{"compound": "Ge(100)-(2×1) passivated with one Cl per dimer atom (two per dimer)", "system": "etch step (*Ge)2(*GeCl)GeCl + F(g) → (*Ge)2GeClF + *GeCl• (F• breaking the Ge-Ge dimer bond), surface unit cell of 1.28 nm²", "method": "r2SCAN+rVV10", "bond length of the newly formed Ge–F bond in the product state [angstrom]": 1.76}
{"compound": "(100)-oriented Si0.5Ge0.5 with a 2×1 surface whose dimer atoms each carry one H", "system": "etch step (*Ge)2(*SiH)Ge• + C2F6(g) → (*Ge)2(*SiH)GeF + CF3(CF2)(g) (the dangling bond taking F from C2F6), 1.22 nm² supercell", "method": "r2SCAN+rVV10", "remark": "one random arrangement of the alloy", "d(Ge–F) of the new bond in the product [angstrom]": 1.77}